Calculations on Y4InAl in P-6m2 (on the lattice of Sc4InAl) with LDA yield an electronic density of states near the Fermi level (within about 0.2 eV) of 1.340 states/eV per atom.

With BLYP, we obtain for LaHf2CoIr in Cmcm an electronic density of states near the Fermi level (within about 0.2 eV) of 0.808 states/eV per atom.

Calculations on In2SbTe in P4/mmm (on the lattice of Sc2SbTe) with HSE06 yield an electronic density of states near the Fermi level (within about 0.2 eV) of 0.208 states/eV per atom and a mean magnitude of the group velocity on the Fermi surface of 13.82 10⁵ m/s.

Calculations on V2TiCN2 in Cm, #8 with AM05 yield an electronic density of states near the Fermi level (within about 0.2 eV) of 0.736 states/eV per atom.

Calculations on Mo2Ti in Cmcm, #63 with optB88-vdW yield an electronic density of states near the Fermi level (within about 0.2 eV) of 0.848 states/eV per atom.

With PBEsol+SOC, we obtain for Ag2RhTi in I4/mmm, #139 (P = 1.5 GPa) an electronic density of states near the Fermi level (within about 0.2 eV) of 0.418 states/eV per atom and a mean magnitude of the group velocity on the Fermi surface of 4.024 10⁵ m/s.

Calculations on Si5C in Imm2, #44 (P = 6 GPa) with PBEsol yield an electronic density of states near the Fermi level (within about 0.2 eV) of 0.098 states/eV per atom, a Drude ħω_p (rms average over x, y and z) of 2.124 eV and a directionally averaged resistivity–mean free path product of 58.50 10⁻¹⁶ Ω m².

With PBEsol, we obtain for Co3CdGe2 in P6/mmm, #191 an electronic density of states near the Fermi level (within about 0.2 eV) of 0.891 states/eV per atom, a Hill shear modulus of 80.05 GPa, an isotropic Young's modulus in the Voigt–Reuss–Hill (VRH) scheme of 205.6 GPa, an elastic constant C11 of 262.5 GPa, an elastic constant C12 of 107.6 GPa and an elastic constant C13 of 107.6 GPa.